{"compound": "NH2 adsorbed on Cl-terminated Si(100)-(2×1) with one Cl per dimer atom", "system": "undissociated, 0.85 molecules/nm²", "method": "r²SCAN+rVV10", "remark": "at best metastable, as a reacted form is lower in r2SCAN+rVV10; a bond of the surface opens; some Bader basins are ill defined", "net Bader charge of the adsorbate [e]": -0.76}
{"compound": "acetylacetone (enol) adsorbed on Ru(0001), with a quarter layer of O in hcp hollows (2×2)", "system": "undissociated, 0.99 molecules/nm²", "method": "r²SCAN+rVV10", "net Bader charge of the adsorbate [e]": 0.04, "change in surface work function due to the adsorbate [eV]": -1.60}
{"compound": "SiMe3Cl adsorbed on Mo(110), with half a layer of O in threefold hollows (2×1)", "system": "undissociated, 0.89 molecules/nm²", "method": "r²SCAN+rVV10", "remark": "at best metastable, as a reacted form is lower in r2SCAN+rVV10", "net Bader charge of the adsorbate [e]": 0.05, "change in surface work function due to the adsorbate [eV]": -1.16}
{"compound": "SiH2F adsorbed on Mo/Si-terminated tetragonal MoSi2(110)", "method": "rev-vdW-DF2", "net Bader charge of the adsorbate [e]": -0.28, "ΔΦ upon adsorption (1 adsorbate per 1.25 nm²) [eV]": 0.29, "highest harmonic vibrational frequency of the adsorbate [cm^-1]": 2147}
{"compound": "HfCl4 adsorbed on bare TiSi2(001), Strukturbericht type C54", "system": "undissociated, 0.64 molecules/nm²", "method": "r²SCAN+rVV10", "remark": "partly dissociated, with a bond stretched by over 18%; the thin slab distorts; the surface is metastable, as it has a lower form", "net Bader charge of the adsorbate [e]": -0.85, "change in surface work function due to the adsorbate [eV]": 0.71}
{"compound": "adsorbed Co atom on the Si-terminated CoSi2(111) surface precovered with 8.1 Cl atoms/nm²", "system": "simulation cell of 1.12 nm² in the surface plane", "method": "rev-vdW-DF2", "remark": "the surface itself rearranges", "net Bader charge of the adsorbate [e]": 0.22, "ΔΦ (after minus before adsorption) [eV]": -0.23, "highest harmonic vibrational frequency of the adsorbate [cm^-1]": 215}
{"compound": "Si(OEt)4 adsorbed on bare β-Ga2O3(010)", "system": "undissociated, 0.73 molecules/nm²", "method": "r²SCAN+rVV10", "remark": "the surface is metastable, as it has a lower form; a bond of the surface opens", "net Bader charge of the adsorbate [e]": 0.33, "change in vacuum level on adsorption [eV]": -0.85}
{"compound": "CF3C(O)CCO adsorbed on Ir(211)", "method": "rev-vdW-DF2", "net Bader charge of the adsorbate [e]": -0.76, "ΔΦ upon adsorption (1 adsorbate per 1.09 nm²) [eV]": 0.19, "highest harmonic vibrational frequency of the adsorbate [cm^-1]": 1476}
{"compound": "TiI4 adsorbed on bare Co(0001)", "system": "coverage 1.19 per nm², intact", "method": "r²SCAN+rVV10", "remark": "partly dissociated, with a bond stretched by over 18%", "net Bader charge of the adsorbate [e]": -0.42, "change in surface work function due to the adsorbate [eV]": -0.96, "unsigned net spin moment of the adsorbate by Hirshfeld population analysis [μ_B]": 0.96}
{"compound": "GeCl2 adsorbed on hydroxylated α-Al2O3(0001) with 15.3 × 10¹⁴ bridging OH per cm²", "system": "undissociated, 0.73 molecules/nm²", "method": "r²SCAN+rVV10", "net Bader charge of the adsorbate [e]": -0.08, "change in vacuum level on adsorption [eV]": 1.14}
{"compound": "atomic O adsorbed on dried amorphous SiO2, with strained, exposed Si and 1.4 free OH per nm²", "system": "0.69/nm² coverage", "method": "r²SCAN+rVV10", "remark": "one small patch, and a learned potential made the glass; the surface is metastable, as it has a lower form; a bond of the surface opens", "net Bader charge of the adsorbate [e]": -0.82, "change in vacuum level on adsorption [eV]": -0.10, "unsigned net spin moment of the adsorbate by Hirshfeld population analysis [μ_B]": 0.00}
{"compound": "AlI3 adsorbed on Al/Rh-terminated RhAl(110) precovered with 2.8 Me-amd per nm²", "system": "1.77 nm² cell, Me-amd: N,N'-dimethylacetamidinate", "method": "rev-vdW-DF2", "remark": "it may split as it lands", "net Bader charge of the adsorbate [e]": 0.01, "ΔΦ (after minus before adsorption) [eV]": 0.60, "highest harmonic vibrational frequency of the adsorbate [cm^-1]": 360}
{"compound": "GaN(0001) with OH on three of every four top Ga atoms and H2O on the fourth, with adsorbed SiH2Cl2", "system": "undissociated, 0.95 molecules/nm²", "method": "r²SCAN+rVV10", "remark": "the slab has an unscreened polarization field; the surface is metastable, as it has a lower form; at best metastable, as a reacted form is lower in r2SCAN+rVV10; a bond of the surface opens", "net Bader charge of the adsorbate [e]": 0.08, "change in vacuum level on adsorption [eV]": 1.07}
{"compound": "H2 on non-crystalline Si3N4 with surface densities of 4.3 NH2 and 4.3 NH per nm²", "system": "undissociated, 0.86 molecules/nm²", "method": "r²SCAN+rVV10", "remark": "one small patch, and a learned potential made the glass; the surface is metastable, as it has a lower form", "net Bader charge of the adsorbate [e]": -0.01, "change in vacuum level on adsorption [eV]": 0.06}
{"compound": "CH2C(CH2)N adsorbed on Si-terminated NiSi2(111)", "method": "rev-vdW-DF2", "net Bader charge of the adsorbate [e]": -1.88, "ΔΦ upon adsorption (1 adsorbate per 1.15 nm²) [eV]": -0.26, "highest harmonic vibrational frequency of the adsorbate [cm^-1]": 3039}
{"compound": "CH2CN on the Ni/Si-terminated (111) surface of NiSi", "method": "rev-vdW-DF2", "net Bader charge of the adsorbate [e]": -2.13, "ΔΦ upon adsorption (1 adsorbate per 1.16 nm²) [eV]": -0.20, "highest harmonic vibrational frequency of the adsorbate [cm^-1]": 3106}